First-principles data

Calculations on F substituting for Si (site 2 of 3) in open-framework Si (Si24) (Cmcm) (1 in 36) with BEEF-vdW (remark: doubtful: it includes the strain energy of another functional's geometry) yield a ΔE_sub of -0.97 eV.
With MN15, we obtain for Ir₄Bi₃AsS₄ (R3, rhombohedral) (remark: doubtful: it includes the strain energy of another functional's geometry) an energy of mixing ΔE_mix (reference states: IrBiS and IrAsS, both in space group P213) of 48.00 meV atom⁻¹.
Calculations on Zr4Ta4Se15S (P3m1) with r2SCAN+rVV10 yield a mean density of states in a window of roughly ±0.4 eV centred on EF of 0.356 states/eV per atom.
Calculations on the (010) surface plane of In₂B₂PAs₃ (Cm, monoclinic) (7.5 Å thick) with r2SCAN+D3(BJ)-ATM yield a CBM depth below vacuum of 4.01 eV.
Calculations on the Mg-Ag-In-Hg compound Mg₄Ag₆InHg (P2/m, monoclinic) with DFT-HSE06 yield a mean density of states in a window of roughly ±0.4 eV centred on EF of 0.213 states/eV per atom.
With HISS, we obtain for scandium indium fluoride (Sc₂InF₇) (Cmmm, orthorhombic) a calculated widest DOS gap near the Fermi level EF of 5.277 eV and a calculated HOMO-LUMO gap of 5.277 eV.
Calculations on the (110) surface of WCo2Al (P4/mmm) (5.7 Å film) with MACE-MPA-0 (machine-learned potential) yield an E_surf of 2.51 J m-2.
Calculations on calcium tin oxide (Ca₆Sn₂O) (Fm-3m, cubic) with DFT-r2SCAN (remark: doubtful) yield a hole conductivity effective mass (directional harmonic mean) of 0.588 mₑ.
Calculations on a neutral Sn vacancy (next to 8 In and 4 Sn) in In4Sn5 (I4/mmm) (27-atom cell, In-rich) with BEEF-vdW (remark: doubtful: it includes the strain energy of another functional's geometry) yield an E_form of 0.20 eV.
With DFT-r2SCAN, we obtain for the Mg-La-Al compound MgLa₃Al₂ (P-3m1, trigonal) a mean density of states in a window of roughly ±0.4 eV centred on EF of 0.687 states/eV per atom.
With r2SCAN+SOC, we obtain for the Ca-Cu-Bi compound CaCuBi (P4/nmm, tetragonal) a mean density of states in a window of roughly ±0.4 eV centred on EF of 0.135 states/eV per atom.
With DFT-r2SCAN, we obtain for Cd substituting for Si in MnFe2Si (Fm-3m) (1 in 8) a mean density of states in a window of roughly ±0.4 eV centred on EF of 0.904 states/eV per atom, a spin polarization near the Fermi level of -31.24 %, a total spin moment ms of the cell of 50.94 μB and a highest spin moment of any atom of 2.727 μB.